{"compound": "the gas-phase reaction Ga(dmae)3 → Ga(dmae)2 + dmae", "system": "dmae: 2-dimethylaminoethoxo", "method": "r2SCAN-D4//PBE0-D3(BJ)", "remark": "not checked against measurements", "bond dissociation enthalpy at 298 K [kJ/mol]": 354.1}
{"compound": "the gas-phase reaction HfBr4 → HfBr3 + Br", "method": "PBE0-D3(BJ)", "remark": "not checked against measurements", "bond dissociation enthalpy at 298 K [kJ/mol]": 430.9, "entropy of reaction, ΔS_rxn (T = 298 K, P = 1 bar) [J/(mol K)]": 148}
{"compound": "gas-phase reaction MoCl5(NCO) → MoCl5 + NCO", "method": "PBE0-D3(BJ)", "remark": "not checked against measurements", "bond dissociation enthalpy at 298 K [kJ/mol]": 164.6, "entropy of reaction, ΔS_rxn (T = 298 K, P = 1 bar) [J/(mol K)]": 173}
{"compound": "gas-phase reaction YH3 → YH2 + H", "method": "r2SCAN-D4//PBE0-D3(BJ)", "remark": "not checked against measurements", "bond dissociation enthalpy at 298 K [kJ/mol]": 288.1}
{"compound": "gas-phase reaction Ge(OH) → Ge + OH", "method": "PBE0-D3(BJ)", "remark": "not checked against measurements", "bond dissociation enthalpy at 298 K [kJ/mol]": 399.1, "entropy of reaction, ΔS_rxn (T = 298 K, P = 1 bar) [J/(mol K)]": 99}
{"compound": "the gas-phase reaction CH2Cl2 → CH2Cl + Cl", "method": "CCSD(T)//PBE0-D3(BJ)", "bond dissociation enthalpy at 298 K [kJ/mol]": 323.7}
{"compound": "gas-phase reaction Pt(EtCp)Me3 → Pt(EtCp)Me2 + Me", "method": "CCSD(T)//PBE0-D3(BJ)", "remark": "not checked against measurements", "bond dissociation enthalpy at 298 K [kJ/mol]": 225.8}
{"compound": "gas-phase reaction MoHF5 → MoF5 + H", "method": "PBE0-D3(BJ)", "remark": "not checked against measurements", "bond dissociation enthalpy at 298 K [kJ/mol]": 113.7, "entropy of reaction, ΔS_rxn (T = 298 K, P = 1 bar) [J/(mol K)]": 127}
{"compound": "gas-phase reaction HfCl4(CO) → HfCl4 + CO", "method": "r2SCAN-D4//PBE0-D3(BJ)", "remark": "not checked against measurements", "bond dissociation enthalpy at 298 K [kJ/mol]": 26.1}
{"compound": "gas-phase reaction Ag(hfac)(PEt3) → Ag(hfac) + PEt3", "system": "hfac: hexafluoroacetylacetonato", "method": "ωB97M-V//PBE0-D3(BJ)", "remark": "not checked against measurements", "bond dissociation enthalpy at 298 K [kJ/mol]": 172.4, "reaction free energy at 298 K and 1 bar [kJ/mol]": 123, "reaction free energy at 500 K and 1 bar [kJ/mol]": 85, "reaction free energy at 700 K and 1 bar [kJ/mol]": 48}
{"compound": "gas-phase reaction ScFCl2 → ScCl2 + F", "method": "CCSD(T)//PBE0-D3(BJ)", "remark": "not checked against measurements", "bond dissociation enthalpy at 298 K [kJ/mol]": 655.0}
{"compound": "gas-phase reaction Mg(acac)2(NCMe) → Mg(acac)2 + MeCN", "system": "NCMe: acetonitrile, acac: acetylacetonato", "method": "r2SCAN-D4//PBE0-D3(BJ)", "remark": "not checked against measurements", "bond dissociation enthalpy at 298 K [kJ/mol]": 29.9}
{"compound": "the gas-phase reaction AgMe → Ag + Me", "method": "PBE0-D3(BJ)", "bond dissociation enthalpy at 298 K [kJ/mol]": 173.8, "entropy of reaction, ΔS_rxn (T = 298 K, P = 1 bar) [J/(mol K)]": 114}
{"compound": "the gas-phase reaction InCl2(dmp) → InCl2 + dmp", "system": "dmp: 3-dimethylaminopropyl", "method": "CCSD(T)//PBE0-D3(BJ)", "remark": "not checked against measurements", "bond dissociation enthalpy at 298 K [kJ/mol]": 355.5}
{"compound": "gas-phase reaction RhBr3 → RhBr2 + Br", "method": "ωB97M(2)//PBE0-D3(BJ)", "remark": "not checked against measurements; a ground state's spin is unsure", "bond dissociation enthalpy at 298 K [kJ/mol]": 194.0}
{"compound": "gas-phase reaction GaH3 → GaH2 + H", "method": "r2SCAN-D4//PBE0-D3(BJ)", "remark": "not checked against measurements", "bond dissociation enthalpy at 298 K [kJ/mol]": 327.6}
{"compound": "gas-phase reaction SiF4(AsH3) → SiF4 + AsH3", "method": "ωB97M(2)//PBE0-D3(BJ)", "remark": "not checked against measurements; a ligand is only loosely held", "bond dissociation enthalpy at 298 K [kJ/mol]": 1.7}
{"compound": "gas-phase reaction SbI2 → SbI + I", "method": "r2SCAN-D4//PBE0-D3(BJ)", "bond dissociation enthalpy at 298 K [kJ/mol]": 201.9}
{"compound": "the gas-phase reaction SbFCl2 → SbCl2 + F", "method": "CCSD(T)//PBE0-D3(BJ)", "bond dissociation enthalpy at 298 K [kJ/mol]": 446.0}
{"compound": "gas-phase reaction ZnCl(NCO) → ZnCl + NCO", "method": "CCSD(T)//PBE0-D3(BJ)", "remark": "not checked against measurements", "bond dissociation enthalpy at 298 K [kJ/mol]": 431.5}
{"compound": "gas-phase reaction Y(iBu)Cl2 → YCl2 + iBu", "method": "CCSD(T)//PBE0-D3(BJ)", "remark": "not checked against measurements", "bond dissociation enthalpy at 298 K [kJ/mol]": 287.2}
{"compound": "the gas-phase reaction Sn(SMe)4 → Sn(SMe)3 + SMe", "method": "r2SCAN-D4//PBE0-D3(BJ)", "remark": "not checked against measurements", "bond dissociation enthalpy at 298 K [kJ/mol]": 252.9}
{"compound": "the gas-phase reaction ZnCl(NHEt) → ZnCl + NHEt", "method": "ωB97M(2)//PBE0-D3(BJ)", "remark": "not checked against measurements", "bond dissociation enthalpy at 298 K [kJ/mol]": 318.2}
{"compound": "gas-phase reaction GaMe(NMe2)2 → GaMe(NMe2) + NMe2", "method": "PBE0-D3(BJ)", "remark": "not checked against measurements", "bond dissociation enthalpy at 298 K [kJ/mol]": 297.1, "entropy of reaction, ΔS_rxn (T = 298 K, P = 1 bar) [J/(mol K)]": 184}